First-principles data

When substitutional P on the S site (P_S) (site 1 of 6) in TaW2S6 [Cm, #8] (1 in every 30 substituted) is calculated with MACE-MPA-0 (machine-learned potential) (remark: doubtful: it includes the strain energy of another functional's geometry), the substitution energy is 1.2 eV.
When substitutional Pd on the Ni site (Pd_Ni) in γ-Ni2SiO4 (1 in every 8 substituted) is calculated with GAM (remark: doubtful: it includes the strain energy of another functional's geometry), the substitution energy is 1.8 eV.